At the DFT-PBEsol level, TaSc₃N₄ [P6₃/mmc, #194] shows a ρ(300 K) for 8 nm × 8 nm wire of 78.2 μΩ-cm.

At the DFT-PBEsol level, Ru₄NdLa₄As₂P₂O₆ [I4/mmm, #139] shows a ρ(300 K) for 8 nm × 8 nm wire of 39.0 μΩ-cm.

At the DFT-PBEsol level, TlHf₂C MAX phase shows a ρ(300 K) for 8 nm × 8 nm wire of 18.9 μΩ-cm.

At the DFT-PBEsol level, L12 ScAl3 [Pm-3m] shows a ρ(300 K) for 8 nm × 8 nm wire of 26.2 μΩ-cm.

At the DFT-PBEsol level, Sr2N [R-3m] shows a ρ(300 K) for 8 nm × 8 nm wire of 30.4 μΩ-cm.

According to DFT-PBEsol, IrTa₉Sb₂ [P-3, #147] has a ρ(300 K) for 8 nm × 8 nm wire of 305.9 μΩ-cm.

At the DFT-PBEsol level, Zn₂Ag₇Pd₂Ru₄Ge₂Si [P4/mmm, #123] shows a ρ(300 K) for 8 nm × 8 nm wire of 15.5 μΩ-cm.

According to DFT-PBEsol, Au₅K [P6/mmm, #191] has a ρ(300 K) for 8 nm × 8 nm wire of 18.7 μΩ-cm.

According to DFT-PBEsol, InBaO [Pmma, #51] has a ρ(300 K) for 8 nm × 8 nm wire of 35.4 μΩ-cm.

According to DFT-PBEsol, rock-salt ZrN [Fm-3m] has a ρ(300 K) for 8 nm × 8 nm wire of 17.0 μΩ-cm.

At the DFT-PBEsol level, rutile-type rhodium dioxide shows a ρ(300 K) for 8 nm × 8 nm wire of 23.9 μΩ-cm.

At the DFT-PBEsol level, MnP-type nickel monosilicide shows a ρ(300 K) for 8 nm × 8 nm wire of 16.7 μΩ-cm.